DFT results

TiZnGa2 (P4/mmm, no. 123), uniaxial [001] strain of +1% | DFT-LDA | mean density of states in a window of roughly ±0.2 eV centred on EF 0.309 states/eV per atom | mean Fermi speed 6.291 10⁵ m/s
IrPtCu6 (P-6m2, no. 187) | LAK | mean density of states in a window of roughly ±0.2 eV centred on EF 0.545 states/eV per atom
AlPtCu2 (P2/m, no. 10) | AM05 | mean density of states in a window of roughly ±0.2 eV centred on EF 0.354 states/eV per atom | mean Fermi speed 6.380 10⁵ m/s
awaruite (FeNi3) | rSCAN | mean density of states in a window of roughly ±0.2 eV centred on EF 0.575 states/eV per atom | mean Fermi speed 3.942 10⁵ m/s | spin polarization ratio near the Fermi energy -56.18 % | largest local spin magnetic moment μ_spin 3.119 μ_B; vs lab value: ordered moment = 2.97 μB (Cu3Au type, for Fe, ordered, neutron diffraction)
dibarium nitride (R-3m, no. 166) | rSCAN | mean density of states in a window of roughly ±0.2 eV centred on EF 0.550 states/eV per atom | mean Fermi speed 3.009 10⁵ m/s
Ru2HgSi (P4/mmm, no. 123), uniaxial [110] strain of +1.2% | LAK | mean density of states in a window of roughly ±0.2 eV centred on EF 0.955 states/eV per atom | mean Fermi speed 3.403 10⁵ m/s
EuIn2Si2 (P4mm) | DFT (PBE) (remark: doubtful) | mean density of states in a window of roughly ±0.2 eV centred on EF 0.376 states/eV per atom | spin polarization ratio near the Fermi energy 45.52 %
PtCoB2 (P21/m, no. 11), at the lattice parameters of FeCoB2 | PW91 | mean density of states in a window of roughly ±0.2 eV centred on EF 0.511 states/eV per atom